Task: estimate the PET-OMAD-S (machine-learned potential) result for GaAl3N2P2 (space group Cm).
Answer: lowest Γ-point phonon frequency excluding acoustic modes (imaginary reported as negative) 95.82 cm-1

Task: estimate the PET-OMAD-S (machine-learned potential) result for CuCs₂BrCl₆ (space group I4/mmm, No. 139).
Answer: lowest Γ-point phonon frequency excluding acoustic modes (imaginary reported as negative) 30.78 cm-1

Q: What does MACE-MPA-0+D3(BJ) (machine-learned potential) give for InSb5Se4Te5 (space group Cm)?
A: The lowest Γ-point phonon frequency excluding acoustic modes (imaginary reported as negative) is 35.64 cm-1.

Q: What does rVV10 give for ScSiSe₃ (space group R-3, No. 148)?
A: The lowest Γ-point phonon frequency excluding acoustic modes (imaginary reported as negative) is 73.78 cm-1.

Q: What does GGA-PBEsol give for VNa₃Br₆ (space group C2, No. 5)?
A: The lowest Γ-point phonon frequency excluding acoustic modes (imaginary reported as negative) is 37.17 cm-1.

Task: estimate the MEAM (force field) result for CuPd₃ (space group Pm-3m, No. 221).
Answer: lowest Γ-point phonon frequency excluding acoustic modes (imaginary reported as negative) 116.8 cm-1

Task: estimate the r²SCAN result for NiRh₃ (space group I4/mmm, No. 139) (remark: doubtful).
Answer: lowest Γ-point phonon frequency excluding acoustic modes (imaginary reported as negative) 180.1 cm-1

Task: estimate the PET-MAD-S 1.6 (machine-learned potential) result for Ta₃Hf₂Si₄ (space group P2₁/c, No. 14).
Answer: lowest Γ-point phonon frequency excluding acoustic modes (imaginary reported as negative) 99.00 cm-1